Computed values

## ordered GaTe0.5Se0.25S0.25 in P3m1, No. 156, (0001) in-plane biaxial strain of +1.2%
r²SCAN+D3(BJ) results
calculated smallest direct gap: 0.320 eV

## Fe4Co3Ni in Cmmm, No. 65, (001) in-plane biaxial strain of -1.5%
DFT (PBEsol) results
density: 8.752 g/cm³
mean distance to the nearest neighbour: 2.392 Å
shortest distance from Fe to its first shell of neighbours: 2.386 Å

## Sc2ReO5 in P4/n, No. 85
MACE-MPA-0 (machine-learned potential) results
remark: doubtful: the cell is unstable against strain in DFT
bulk modulus: 123 GPa

## CoPtNi in Imm2, No. 44
vdW-DF-cx results
magnetic moment: 0.94 μB/atom

## purple plague (AuAl2) in Fm-3m, No. 225, ε_[001] = -0.75%, uniaxial
DFT (PBE) results
lowest optical phonon at the zone centre (negative if imaginary): 220.9 cm⁻¹

## Pt4AlTlP3I3 in P3m1
DFT (PBEsol) results
density of states within about 0.4 eV of the Fermi level: 0.429 states/eV per atom

## ZrGe2SiO8 in C2, No. 5, (001) in-plane biaxial strain of -1.5%
rigid-ion Morse (force field) results
energy relative to the unstrained cell: 0.292 meV/atom
mean in-plane stress, positive in tension: -0.142 GPa

## PtNiCu2 in C2/m, +3% biaxial strain in the (010) plane
EAM (force field) results
energy relative to the unstrained cell: 16.91 meV/atom
mean in-plane stress, positive in tension: 7.306 GPa